DFT results

According to r2SCAN+rVV10, Ag$_5$Se$_2$Te$_2$ in C2/m, #12 has a DOS at the Fermi level (SOC included) of 0.30 per eV per atom.